formula & space group & method & remark & result \\
\hline
FeCo$_2$Ni & P$\bar{6}$m2, no. 187 & PET-OMat-S (machine-learned potential) & without LO-TO splitting & highest phonon wavenumber at q = 0 (without LO–TO splitting) 274 cm^-1 \\
ordered Mg$_{0.25}$Hg$_{0.25}$Zn$_{0.5}$O & P3m1, no. 156 & DFT (r2SCAN) & doubtful: it includes the strain energy of another functional's geometry & heat of formation -1.57 eV atom⁻¹ \\
In$_2$AlSbAs$_2$ & Imm2, no. 44 & PET-MAD-S 1.6 (machine-learned potential) & - & volume 28.6 Å^3/atom \\
Na2H2SbI & Pm & MS2 & - & calculated minimum vertical band gap 1.353 eV \\